First-principles data

We ran r2SCAN on Ba2Cu2HfS5 (space group C2/m) and found that its bulk-to-shear modulus ratio is 1.78, its speed of sound (longitudinal) is 4.35 km/s, its speed of sound (transverse waves) is 2.46 km/s, its average sound velocity is 2.74 km/s, its Debye characteristic temperature is 290 K and its κ_L,min is 0.65 W m-1 K-1.
We ran r2SCAN on Ta4NbW3 (space group Pmmm) (remark: metallic, and in good metals electrons carry most of the heat) and found that its bulk-to-shear modulus ratio is 3.75, its speed of sound (longitudinal) is 4.40 km/s, its speed of sound (transverse waves) is 1.95 km/s, its average sound velocity is 2.20 km/s, its Debye characteristic temperature is 255 K and its κ_L,min is 0.70 W m-1 K-1.